Computed values

trigonal Y3PBi2 in P-3m1, neutral P-on-Bi antisite defect (P_Bi), calculated in a cell of 24 atoms by DFT-PBEsol → density of states N(E) averaged over approximately E_F ± 0.4 eV 0.255 states/eV per atom
trigonal tantalum vanadium carbide Ta5VC3 in P3m1, neutral vacancy on the vanadium sublattice (v_V), calculated in a cell of 36 atoms by DFT-r2SCAN → density of states N(E) averaged over approximately E_F ± 0.4 eV 0.345 states/eV per atom
Ti3Zn2N in P4132, neutral Zn vacancy, 24-atom cell by rev-vdW-DF2 → density of states N(E) averaged over approximately E_F ± 0.4 eV 0.954 states/eV per atom
trigonal WTaS2Se2 in P3m1, In incorporated on the W sublattice (In_W), on 1 of 4 sublattice sites by rev-vdW-DF2 → density of states N(E) averaged over approximately E_F ± 0.4 eV 0.598 states/eV per atom
cubic Ni4RuFe3Nb4Mg4 in P-43m by DFT-PBEsol → density of states N(E) averaged over approximately E_F ± 0.4 eV 0.818 states/eV per atom, energy of mixing ΔE_mix (reference states: MgNbRuNi and MgNbFeNi, both in space group F-43m) 2.665 meV atom⁻¹
tetragonal intermetallic TiHg2Cd in P4/mmm by r2SCAN+D3(BJ)-ATM → density of states N(E) averaged over approximately E_F ± 0.4 eV 0.576 states/eV per atom, spin polarization near the Fermi level -6.73 %, maximum atom-resolved spin moment 1.375 μ_B
orthorhombic europium mercury tin sulfide EuHgSnS4 in Ama2, neutral Sn-on-Hg antisite defect (Sn_Hg), calculated in a cell of 28 atoms by DFT-HSE06 → density of states N(E) averaged over approximately E_F ± 0.4 eV 0.030 states/eV per atom, spin polarization near the Fermi level 82.92 %, net μ_spin per cell 28 μ_B, maximum atom-resolved spin moment 6.920 μ_B
orthorhombic In2BPAs2 in Imm2 by r2SCAN+SOC → density of states N(E) averaged over approximately E_F ± 0.4 eV 0.065 states/eV per atom
triclinic Fe2B2O5 (iron pyroborate) in P-1, neutral vacancy on the O sublattice (V_O) (site 2 of 5), calculated in a cell of 36 atoms by DFT-PBEsol → density of states N(E) averaged over approximately E_F ± 0.4 eV 0.283 states/eV per atom, spin polarization near the Fermi level -85.33 %, net μ_spin per cell 31.93 μ_B, maximum atom-resolved spin moment 3.538 μ_B
FeRuAg2O8 in I-4 by OFR2 → density of states N(E) averaged over approximately E_F ± 0.4 eV 0.298 states/eV per atom, spin polarization near the Fermi level 27.22 %, maximum atom-resolved spin moment 0.969 μ_B
monoclinic yttrium scandium zirconium nitride Y2ScZr3N6 in C2/m, neutral Zr-on-Y antisite defect (Zr_Y), calculated in a cell of 36 atoms by DFT-r2SCAN → density of states N(E) averaged over approximately E_F ± 0.4 eV 0.231 states/eV per atom
tetragonal indium chromium nickel selenide InCr4NiSe8 in I-4m2 by OFR2 (remark: doubtful) → density of states N(E) averaged over approximately E_F ± 0.4 eV 0.365 states/eV per atom, spin polarization near the Fermi level 79.22 %, maximum atom-resolved spin moment 2.994 μ_B
FeSi-type AlPd, Zn incorporated on the Al sublattice (Zn_Al), on 1 of 16 sublattice sites by HSEsol → density of states N(E) averaged over approximately E_F ± 0.4 eV 0.260 states/eV per atom
monoclinic Sc5CO5 in C2/m, neutral vacancy on the O sublattice (V_O) (site 1 of 3), calculated in a cell of 33 atoms by DFT-HSE06 → density of states N(E) averaged over approximately E_F ± 0.4 eV 0.172 states/eV per atom
Chevrel-phase Mo6YS8 in R-3, neutral Y-on-Mo antisite defect (Y_Mo), calculated in a cell of 30 atoms by GFN1-xTB (tight binding) (remark: doubtful: the average over energy may be far from the value at the Fermi level itself, and can even change the other way) → density of states N(E) averaged over approximately E_F ± 0.4 eV 0.385 states/eV per atom
cubic intermetallic CoPd7 in Fm-3m, neutral interstitial H atom (H_i), calculated in a cell of 32 atoms by DFT-r2SCAN (remark: doubtful) → density of states N(E) averaged over approximately E_F ± 0.4 eV 0.927 states/eV per atom, spin polarization near the Fermi level -41.94 %, net μ_spin per cell 19.32 μ_B
orthorhombic tantalum niobium rhenium sulfide TaNb2ReS8 in Imm2 by BEEF-vdW → density of states N(E) averaged over approximately E_F ± 0.4 eV 0.394 states/eV per atom
rhombohedral intermetallic Y2VIr3 in R-3m, neutral Y-on-Ir antisite defect (Y_Ir), calculated in a cell of 24 atoms by DFT-PBEsol → density of states N(E) averaged over approximately E_F ± 0.4 eV 0.649 states/eV per atom
triclinic GaAlInNAs2 in P1 by mBEEF → density of states N(E) averaged over approximately E_F ± 0.4 eV 0.062 states/eV per atom
α-SnO in P4/nmm by r2SCAN+rVV10 → density of states N(E) averaged over approximately E_F ± 0.4 eV 0.043 states/eV per atom
monoclinic intermetallic Hf5AlSn2 in C2/c, neutral vacancy on the Sn sublattice (V_Sn), calculated in a cell of 32 atoms by HISS → density of states N(E) averaged over approximately E_F ± 0.4 eV 0.632 states/eV per atom
Pb2TiNbO6 in P4/mmm, Ru substituting for Ti, 1 in 4 by HSE12s → density of states N(E) averaged over approximately E_F ± 0.4 eV 0.131 states/eV per atom
orthorhombic zirconium tin nitride Zr3SnN in Cmcm by r2SCAN+SOC → density of states N(E) averaged over approximately E_F ± 0.4 eV 0.467 states/eV per atom
trigonal intermetallic Co2AgCu2 in P3m1, Li incorporated on the Ag sublattice (Li_Ag) (site 2 of 2), 16.7% Li-doped by DFT-r2SCAN → density of states N(E) averaged over approximately E_F ± 0.4 eV 0.549 states/eV per atom, spin polarization near the Fermi level -49.42 %, net μ_spin per cell 21.36 μ_B, maximum atom-resolved spin moment 1.915 μ_B
cubic intermetallic PdAl2 in Fm-3m by rev-vdW-DF2 (remark: doubtful) → density of states N(E) averaged over approximately E_F ± 0.4 eV 0.345 states/eV per atom
monoclinic intermetallic SrMg2Ag9 in C2/m, Cd incorporated on the Ag sublattice (Cd_Ag) (site 1 of 3), on 1 of 27 sublattice sites by DFT-PBEsol → density of states N(E) averaged over approximately E_F ± 0.4 eV 0.346 states/eV per atom
tetragonal intermetallic Zr2NiAl8 in P4/mmm, neutral vacancy on the Zr sublattice (V_Zr), calculated in a cell of 33 atoms by DFT-PBEsol → density of states N(E) averaged over approximately E_F ± 0.4 eV 0.353 states/eV per atom
orthorhombic copper titanium germanide CuTiGe in Pnma by SCAN → density of states N(E) averaged over approximately E_F ± 0.4 eV 0.577 states/eV per atom
monoclinic zirconium titanium nickel silicide ZrTi2NiSi4 in Pm, W incorporated on the Ti sublattice (W_Ti) (4-fold site), 25% W-doped by AM05 → density of states N(E) averaged over approximately E_F ± 0.4 eV 0.521 states/eV per atom
rhombohedral Sc2SbSe in R-3m, Mo incorporated on the Sc sublattice (Mo_Sc), on 1 of 14 sublattice sites by N12 → density of states N(E) averaged over approximately E_F ± 0.4 eV 0.498 states/eV per atom
Ir2Al8Ge in C2/m, Sn substituting for Al (15-fold site), 6.25% Sn by DFT-r2SCAN → density of states N(E) averaged over approximately E_F ± 0.4 eV 0.206 states/eV per atom
monoclinic cobalt silicide Co4Si5 in P21/m, Ir incorporated on the Co sublattice (Ir_Co) (site 2 of 4), on 1 of 16 sublattice sites by DFT-r2SCAN → density of states N(E) averaged over approximately E_F ± 0.4 eV 0.299 states/eV per atom